DFT results

NZr (P63/mmc), (10-12) face by r2SCAN → surface formation energy 2.07 J/m^2
AgAuSb2Te2 (Cc), (110) surface by r2SCAN+rVV10 → surface formation energy 0.39 J/m^2
B2O6ScTi (P21/c), (21-1) face by r2SCAN → surface formation energy 0.95 J/m^2
CdHgTe2 (P-4m2), (001) face by r2SCAN+rVV10 → surface formation energy 0.23 J/m^2
Hg4Pt (Im-3m), (110) face by r2SCAN → surface formation energy 0.68 J/m^2
CuGaSi2P4 (I-4), (102) surface by r2SCAN (remark: may be polar) → surface formation energy 1.05 J/m^2
Ni2Al2Ge2O9 (P-3c1), (10-14) surface by r2SCAN+U → surface formation energy 1.65 J/m^2
Co3CuNi3Si14 (R3), (3-1-24) face, nonmagnetic calculation by r2SCAN → surface formation energy 1.54 J/m^2
As3SiTi4 (P-6m2), (10-13) face by r2SCAN → surface formation energy 1.34 J/m^2
Hf3CN (Fddd), (012) surface by r2SCAN → surface formation energy 2.26 J/m^2
IrKSe2 (R-3m), (10-17) face by r2SCAN+rVV10 → surface formation energy 0.70 J/m^2
Mg2O8W3 (P63mc), (10-13) face by r2SCAN (remark: may be polar) → surface formation energy 1.55 J/m^2
epsilon-Bi2O3, (110) face by r2SCAN → surface formation energy 0.20 J/m^2
AlAs2GaGeSi (P63mc), (10-11) face by r2SCAN+rVV10 (remark: may be polar) → surface formation energy 1.12 J/m^2
BiF16La2Rb4Sb (P1), (001) face by PBEsol → surface formation energy 0.37 J/m^2
V6ReFe3 (R-3m), (01-15) surface by r2SCAN → surface formation energy 2.84 J/m^2
Al4CuLu (I4/mmm), (116) face by r2SCAN → surface formation energy 1.33 J/m^2
B6Ba2Ir3Os3Sr (I-4m2), (001) face by r2SCAN → surface formation energy 0.79 J/m^2
IrSeTe (Pnma), (101) face by r2SCAN+rVV10 → surface formation energy 0.81 J/m^2
H4OPdSr3 (P4/mmm), (001) face by r2SCAN+rVV10 → surface formation energy 0.26 J/m^2
F8SSi (R3), (11-20) face by r2SCAN+rVV10 → surface formation energy 0.07 J/m^2
Ba2CsIr (Cmcm), (061) face by r2SCAN+rVV10 → surface formation energy 0.23 J/m^2
S2Si (P21/c), (100) face by r2SCAN+rVV10 → surface formation energy 0.12 J/m^2
As4InRb (C2), (001) face by r2SCAN+rVV10 (remark: may be polar) → surface formation energy 0.55 J/m^2
Tl2MgSnTe4 (I-42m), (110) surface by r2SCAN+rVV10 → surface formation energy 0.30 J/m^2
FNdO (Pnma), (011) face by r2SCAN+rVV10 → surface formation energy 1.25 J/m^2
AuLiZn2 (Fm-3m), (110) face by r2SCAN → surface formation energy 1.02 J/m^2
In5RbTe8 (I-4m2), (100) face by r2SCAN+rVV10 → surface formation energy 0.36 J/m^2
antiperovskite Fe3NPd, (100) face by r2SCAN → surface formation energy 1.79 J/m^2
CdMgSeTe (R3m), (01-18) face by r2SCAN+rVV10 → surface formation energy 0.43 J/m^2
As3Ca2GaInPt (P-6m2), (10-16) face by r2SCAN+rVV10 → surface formation energy 0.94 J/m^2
Ca2Pb (Pnma), (100) face by r2SCAN → surface formation energy 0.64 J/m^2